{"formula": "KSiBO4", "sg": "#159", "xc": "r²SCAN", "magnetic moment per atom [μB/atom]": 0.00}
{"formula": "Li4Ba2PbO6", "sg": "#11", "xc": "r²SCAN", "calculated density [g/cm3]": 5.60, "cohesion energy [eV per atom]": 4.31}
{"formula": "Li2LaRh", "sg": "#225", "xc": "r²SCANh", "computed electronic band gap [eV]": 0.00}
{"formula": "BiXeF9", "sg": "#1", "xc": "r²SCAN+D4", "magnetic moment per atom [μB/atom]": 0.00}
{"formula": "BaAl2Po4", "sg": "#125", "xc": "HSE", "computed lowest direct bandgap [eV]": 1.52}
{"formula": "CdInBr3", "sg": "#63", "xc": "a fit to the RPA's screening (on r²SCAN's bands)", "range-separation parameter [Å⁻¹]": 1.19}
{"formula": "NbVO4", "sg": "#109", "xc": "r²SCAN", "cell volume per atom [Å³ per atom]": 11.0}
{"formula": "KNaCrO4", "sg": "#156", "xc": "r²SCAN", "E_f [eV per atom]": -2.10}
{"formula": "LaLuOSe2", "sg": "P21/m", "xc": "r²SCAN+rVV10", "calculated density [g/cm3]": 6.83, "energy above the lowest-energy combination of other phases [meV atom⁻¹]": 25, "cohesion energy [eV per atom]": 6.27}
{"formula": "Mn2Rh4AlSi", "sg": "P4/mmm", "xc": "r²SCAN", "largest atom-resolved magnetic moment [μB]": 3.83, "spontaneous magnetization [T]": 1.00, "absolute DOS spin polarization at EF [%]": 53, "ferromagnetic stabilization energy relative to the lowest competing magnetic order [meV per magnetic atom]": 104}
{"formula": "Zr4RhSi4", "sg": "#12", "xc": "r²SCAN", "magnetic moment per atom [μB/atom]": 0.00}
{"formula": "FeI3", "sg": "#162", "xc": "r²SCAN+rVV10", "magnetic moment per atom [μB/atom]": 0.00}